Simulation summary

The band of the bend of OH bonded to Hf and Si (one mode per cell) at the reacting site after the step O-H* + HfI4 → O-HfI3* + HI on hydroxylated (101) face of α-cristobalite SiO₂ with 4.9 OH nm⁻² present as single silanols (1.6 nm² cell) was studied in r²SCAN+rVV10 (remark: not checked against measurements; the product may have lower forms), where its IR intensity per cell with the field normal to the surface equals 130 km/mol.